Calculated properties

| formula | space group | system | functional | surface energy σ [J m-2] |
|---|---|---|---|---|
| ordered Na0.5Li0.5AlO2 | C2/m | (010) facet, film 4.3 angstroms in thickness | PBEsol | 1.94 |